DFT results

SiO₂(101) (α-cristobalite, single SiOH: 4.9 nm⁻²), surface O atom (bonded to Si, and to Zr of the adsorbate; 0.4 Å below the adsorbate-free surface's top heavy atom) beside the adsorbed product of the step O-Zr(C5H5)(NMe2)2* + H2O → O-Zr(C5H5)(NMe2)(OH)* + HNMe2 (earlier: ZrCp(NMe2)3 binds at O-H and loses NMe2 as HNMe2), coverage 0.61 per nm² | r²SCAN+rVV10 (remark: the product may have lower forms) | bond length d(O-Si) 1.60 Å | oxygen–zirconium bond distance to the adsorbate 2.00 Å